* MgPbSnSe3 (space group P3m1): DFT-PBEsol heat of formation -0.71 eV atom⁻¹
* Ge2 Nb1 Si2 W1 (space group Cm, monoclinic): SevenNet-0 (machine-learned potential) isotropic shear modulus μ (Hill approximation) 49.74 GPa, E_VRH 135.3 GPa, Poisson's ratio from the Hill-averaged bulk and shear moduli 0.360, speed of sound (longitudinal, polycrystalline) 5.117 km s⁻¹, polycrystalline transverse sound velocity 2.391 km s⁻¹, θD^el 323.5 K
* Al2 Ca2 Cd1 Ga2 Zn3 (space group C2, monoclinic): DFT-PBEsol bulk modulus B 64 GPa
* HfZr2VN4 (hafnium zirconium vanadium nitride) (space group P3m1, trigonal): PET-OMat-S (machine-learned potential) (remark: without LO-TO splitting) highest Γ-point phonon frequency 656 cm^-1